First-principles data

r2SCAN predicts that cubic Nb3ZrN4 [Pm-3m, cubic] (remark: doubtful: the cell and its end members may not have kept one structure) has a mixing energy relative to ZrN and NbN in the Fm-3m structure of 12.31 meV atom⁻¹.

PET-MAD-S 1.6 (machine-learned potential) predicts that ZrNbN2 [P4/mmm] (remark: doubtful: the cell and its end members may not have kept one structure) has a mixing energy relative to ZrN and NbN in the Fm-3m structure of 33.48 meV atom⁻¹.